formula, system, theory, remark, "total co-adsorption energy of the two molecules in the initial state, negative for binding [eV]", "overall reaction energy, separated reactants to separated products [eV]", "reaction energy to the adsorbed products, referenced to the separated reactants, excluding desorption [eV]", product desorption energy [eV]
SiO2(101) (α-cristobalite) with a surface hydroxyl density of 4.9 nm⁻² in the form of single silanols, "etch step (*CH2)2(*O)SiF + HF(g) + H2O(g) → (*CH2)(*O)SiF2 + *CH3 + H2O(g) (HF breaking the Si-C back bond, with H2O as the proton's relay; CH2 in place of two of the site's O neighbours), simulation cell with a 1.63 nm² cross-section parallel to the surface", ωB97M-V//r2SCAN+rVV10, not checked against measurements, -1.22, -0.98, -1.46, 0.48